* a-HfO2 with a surface OH coverage of 6.7 per nm², methoxo(methyl)bis(methylcyclopentadienyl)hafnium adsorbed on a full inhibitor layer of ethanol (bound by EtOH + OH* → C2H5O* + H2O; 5.9 per nm²), less one molecule per cell,, supercell area of 1.19 nm²: r2SCAN+rVV10 (remark: one patch of a glass that a learned potential made) shortest hydrogen–hafnium distance, from the molecule to the surface 2.69 Å, elevation of the precursor's Hf above the highest non-hydrogen atom of the undisturbed layer 0.3 Å, net molecular charge in the adsorbed state (Bader partitioning) 0.00 e